Q: What does r²SCAN give for vacancy-mediated migration of platinum in IrSi (Pnma) (on Ir's site, paired with a vacancy of Ir, axes b < a < c)?
A: The Bader charge on Pt in the most stable configuration is -1.16 e, the magnetic moment of the platinum atom in the minimum-energy configuration is 0 μ_B, the relaxation volume Ω_rel of the lowest-energy state is -2.5 Å^3, the shortest Pt-Si distance in the lowest-energy state is 2.42 Å and the shortest Pt-Ir distance in the lowest-energy state is 2.80 Å.

Task: estimate the GGA-PBEsol result for Cr at the coincidence interface of Cu(111) with N-terminated TiN(111) (one solute atom per 0.66 nm², matched at 4:3 surface cells, rotated by 30°, TiN strained by -2.4% and -2.4%) (remark: not checked against measurements; an idealized interface, with no sites tried inside the TiN; the two sides sheared, so it depends on the coverage).
Answer: E_seg,min (from a bulk Cu substitutional site, negative if bound) -1.42 eV

Task: estimate the HSE result for the complex formed by silicon substituting for boron and a vacancy on the boron sublattice in h-BN (P63/mmc) (at the measured lattice, charge -3, spin 1/2, about C1 symmetry, nucleus: N with 3 B at 1.44 to 1.47 Å, 3.27 Å from the atom with the most spin).
Answer: nitrogen-14 hyperfine interaction tensor eigenvalue closest to zero 4.80 MHz, ¹⁴N A-tensor eigenvalue of intermediate magnitude 4.87 MHz, A(¹⁴N) principal value (largest in magnitude) 8.70 MHz and core-polarization contribution to the ¹⁴N isotropic hyperfine coupling constant -1.01 MHz

Task: estimate the detailed balance with unit sticking on optB88-vdW//rev-vdW-DF2 result for Al(CH3)I2 adsorbed on Al-terminated D023-ZrAl3(110) (remark: the same calculation in rev-vdW-DF2 missed its lab check on binding energies; some starts fell apart, so it may be short-lived).
Answer: log₁₀ of the desorption rate coefficient in s⁻¹ at 200 °C -2.4, log₁₀ of the desorption rate coefficient in s⁻¹ at 300 °C 1.1 and log₁₀ of the desorption rate coefficient in s⁻¹ at 400 °C 3.6

Q: What does r2SCAN+rVV10 give for the reaction O-H* + InMe3 → O-InMe2* + CH4 (first ligand exchange) on hydroxylated bixbyite In2O3(111), with 3.4 bridging OH per nm² (1.78 nm² cell) (remark: this method missed its lab check on barriers; the path ends above the lowest product, and the step's own rise may be far lower)?
A: The effective energy barrier including the desorption step (largest climb from any state to any later state) is 0.79 eV.

Task: estimate the LAK on r2SCAN geometries result for an H atom (neighbours In at 1.82 Å (which has 4 O), Zn at 1.83 Å (4 O); nearest O at 2.49 and 2.54 Å; H at 2.17 Å) at an O vacancy holding two H (charge 0; as two H on metals; the missing O was bonded to 3 In and 1 Zn; nearest metals In at 2.0 Å, Zn at 2.3 Å, In at 2.5 Å, In at 2.5 Å and Zn at 2.6 Å) in In-Ga-Zn oxide (amorphous, 2:1:3 metal atomic ratio) (remark: such values missed their lab check, which had only other elements; a learned potential made the glass).
Answer: C_Q(²H) 0.044 MHz and quadrupole asymmetry parameter η 0.57

Q: What does harmonic transition-state theory on RPBE//rev-vdW-DF2 give for the bond scission of adsorbed CF4 that gives CF3* and F* on cobalt (0001)?
A: The log10 of the rate constant of the forward reaction in s⁻¹ at 200 °C is -4.4, the log10 of the rate constant of the forward reaction in s⁻¹ at 300 °C is -1.3, the log10 of the rate constant of the forward reaction in s⁻¹ at 400 °C is 0.9, the log10 of the reverse rate coefficient in s⁻¹ per surface site at 300 °C, for unit coverages of the reacting species is -0.2 and the log10 γ at 300 °C, γ = reaction probability per gas-surface collision is -16.7.

Q: What does HSE06 ΔSCF on r2SCAN+rVV10 geometries give for an O atom (in CO; bonded to C) of reacted CO (turned into C2H3O (with CH3 from the slab, on Si)) on amorphous SiO2 (OSiMe3: 2.1 nm⁻², OH: 2.1 nm⁻²) (coverage 0.69 per nm²) (remark: its lab check passed, but had no case like this; one small patch, and a learned potential made the glass; the surface is metastable, as it has a lower form; other products may be lower)?
A: The O 1s core-level binding energy (CLBE, from the surface's pre-adsorption vacuum level, aligned to one measured peak) is 536.57 eV and the O 1s chemical shift referenced to the substrate's own O 1s line is -0.98 eV.

Task: estimate the HSE06//r2SCAN+rVV10 result for the reaction HCl(g) → HCl(surface, split or whole) on amorphous HfO2 with a starting OH coverage of 6.7 nm⁻² and an adsorbed HCl loading of 6.7 nm⁻² (1.20 nm² cell) (remark: not checked against measurements; a rebuilt layer, which a real surface needn't reach; one patch of a glass that a learned potential made).
Answer: mean reaction energy between 5.0 nm⁻² and this coverage -0.36 eV

Q: What does r²SCAN give for Bi-doped AlN (P63mc, 2.78% of N sites substituted, 1.3×10²¹ cm⁻³) (periodic array of neutral dopants, at the undoped r2SCAN lattice, site symmetry 3m) (remark: not checked against measurements)?
A: The interatomic distance from Bi averaged over its first nearest neighbors (1NN) is 2.383 Å, the smallest first-neighbour distance around bismuth is 2.366 Å, the longest bond distance from Bi to its first coordination shell is 2.432 Å, the Bi offset from the regular lattice position is 0.21 Å and the mean NN distance d_NN of the replaced atom (undoped host) is 1.891 Å.

Q: What does HSE06 on r2SCAN geometries give for a Ga atom (bonded to 4 O; 2.64 Å from the defect) at an O vacancy (charge +2; the missing O was bonded to 2 Ga and 1 Zn; nearest metals Ga at 2.3 Å, Zn at 2.4 Å, Ga at 2.6 Å, Ga at 3.5 Å and Ga at 3.6 Å) in In-Ga-Zn oxide (amorphous, 1:4:1 metal atomic ratio) (remark: such values missed their lab check; a learned potential made the glass)?
A: The ⁷¹Ga C_Q is 24.6 MHz.

Q: What does optB88-vdW//rev-vdW-DF2 give for the reaction AlH3(N(CH3)3)* → AlH3* + N(CH3)3* on Al-terminated Al3Ti(110) precovered with 3.6 N(CH3)2 per nm² (1.4 nm² cell) (remark: the same calculation in rev-vdW-DF2 missed its lab check on clean surfaces' barriers; getting through the layer probably has a higher barrier; no saddle, as the path falls straight to the products)?
A: The barrier along the proposed path, relative to the gas-phase reactant is -0.66 eV.

Q: What does HSE give for the complex formed by tantalum substituting for hafnium and the oxygen self-interstitial in ordered Hf0.5Zr0.5O2 (Pc) (polar orthorhombic phase, Hf and Zr in alternate (001) planes, charge -2, spin 1/2, about C1 symmetry, nucleus: Ta with 8 O at 2.00 to 2.65 Å, part of the defect and with the most spin) (remark: transition-metal guests' couplings missed their lab check; the orbital term is left out, and may be large; the isotropic part lacks core polarization; in a test radical the isotropic part was over 25% off the all-electron value)?
A: The anisotropic hf constant b(¹⁸¹Ta) (defined by A∥ = a + 2b) is 57.2 MHz.

Q: What does r2SCAN+rVV10 give for nitrogen substituting for selenium in orthorhombic Sb2Se3 (on the 4c site with 3 Sb neighbours at a mean 2.87 Å)?
A: The Bader charge of the N atom in charge state +4 is -0.99 e, the Bader charge of the N atom in charge state +1 is -1.51 e and the Bader charge of the N atom in charge state -1 is -1.51 e.

Task: estimate the rev-vdW-DF2 result for the reaction Al(dmap)(CH3)* → Al(dmap)* + CH3* on Al/Cu-terminated η2-CuAl(001) (axes b < c < a) (dmap: 1-dimethylamino-2-propoxide) (remark: this method missed its lab check; the barrier may be too low, as DFT didn't follow the whole path).
Answer: forward activation barrier from the adsorbed reactant 0.84 eV

Task: estimate the PBE0-D3(BJ)/SMD//B3LYP-D4 with no outer waters and a literature proton hydration energy result for the reaction [Ru(C2H4NO2)(H2O)4]⁺(aq) ⇌ [Ru(C2H4NO2)(OH)(H2O)3](aq) + H⁺(aq) (ligand, in any protonation state: glycinate) (remark: the same calculation in ωB97M-V/SMD missed its lab check; the method's mean absolute error on like measurements is 4.1 log units).
Answer: pKa (25 °C) 13.2

Q: What does rev-vdW-DF2 give for CH3CHO/Ir(100) (remark: some starts fell apart, so it may be short-lived)?
A: The closest C(ads)–Ir(surf) contact is 2.14 Å, the closest O(ads)–Ir(surf) contact is 1.98 Å, the maximum C–H bond distance in the adsorbate is 1.11 Å, the internal C-C bond length of the adsorbate is 1.51 Å and the carbon–oxygen bond length in the adsorbate is 1.38 Å.

Task: estimate the r2SCAN on r2SCAN+rVV10 geometries result for a free-standing (100) film of 6 cation layers cut from polar orthorhombic (Pca21) ZrO2 (polar axis c, 1×2 cell, bare, doped with 2 Ga for Zr and 1 O vacancy per 51 Å² cell, dopants in the outermost cation layer) (remark: not checked against measurements; the doped film is only metastable).
Answer: doping energy per Ga atom, β-Ga2O3 source and m-ZrO2 sink -0.088 eV per Ga and Δ(E_vac,near − E_vac,far) on doping (faces near to and far from the dopants) 0.39 eV

Q: What does DD-r2SCAN give for titanium substituting for zirconium in monoclinic ZrO2 (net spin 2 μB at charge +2 and 1 μB at charge +1) (remark: the same atoms are lower as another defect; the host itself traps this carrier about as well)?
A: The transition level ε(2+/+) measured from the VBM is 0.67 eV and the transition level ε(2+/+) measured down from the CBM is 5.34 eV.

Task: estimate the r²SCAN result for B at the coincidence interface of Ir(111) with N-terminated wurtzite AlN(000-1) (one solute atom per 0.77 nm², matched at 4:3 surface cells, rotated by 30°, AlN strained by 1% and 1%) (remark: not checked against measurements; an idealized interface, with no sites tried inside the AlN; the fracture surfaces are metastable; includes a transfer of charge that parted faces wouldn't have).
Answer: fracture-surface segregation energy of an interstitial solute relative to bulk Ir, solute on the AlN side (negative if bound) -3.95 eV

Task: estimate the r²SCAN result for a periodically ordered alloy containing 1 Ca_Ru per 16 Ru lattice sites in Ru (P63/mmc) (neutral Ru15Ca cell of symmetry P-6m2, in tension along [0001], other stresses relaxed) (remark: run without spin, though a magnetic state lies lower at the highest stress).
Answer: length of the most stretched Ru–Ru bond at 12.5% tensile strain 3.093 Å, length of the most stretched Ru–Ru bond at 15% tensile strain 3.178 Å, length of the most stretched Ru–Ru bond at 17.5% tensile strain 3.258 Å and length of the most stretched Ru–Ru bond at 20% tensile strain 3.338 Å

Task: estimate the r2SCAN-D4 on a saddle from the learned potential OrbMol-v2 result for B(CH3)3 + SiF2 → CH3B(CH3)SiF2CH3 (insertion, gas phase) (remark: not checked against measurements; DFT didn't confirm this saddle).
Answer: electronic energy of the singlet transition state relative to the separated reactants -27.5 kJ mol⁻¹

Task: estimate the r2SCAN+rVV10 result for the ligand transfer F* + Si(CH3)4 → CH3* + SiF(CH3)3, which hands CH3 to a top Ga atom (originally bonded to 5 F) on amorphous form of GaF3 (1.39 nm² cell) (remark: one site of one small amorphous model).
Answer: C-Ga separation at the saddle point (bond formed in the reaction) 2.00 Å, Si-F separation at the saddle point (bond formed in the reaction) 2.26 Å, r(Si-C) at the TS, bond broken 2.57 Å and lower bound on the magnitude of the transition-state imaginary frequency 104 1/cm

Task: estimate the r2SCAN-D4//ωB97X-D3(BJ) result for the product-side complex on the gas-phase ligand-exchange pathway from ReF6 + Al(CH3)2Cl to ReClF5 + Al(CH3)2F (doublet) (remark: not checked against measurements; strong spin-orbit coupling is left out).
Answer: enthalpy change from the free reactants at 298 K -74.1 kJ mol⁻¹